RbKIn2Cl4 (P2/m)
functional: r2SCAN+rVV10
c-axis electron effective mass: 0.46 m_e
effective electron mass in the b direction: 0.47 m_e
electron effective mass perpendicular to the bc plane: 0.64 m_e

BaYAgTe$_{2}$Se (No. 12)
functional: r2SCAN+rVV10
effective electron mass in the b direction: 0.32 m_e
CB effective mass m$_{e}$* at 9° from the a* direction: 0.96 m_e
effective mass of electrons at an angle of 9° to the crystallographic c axis: 2.0 m_e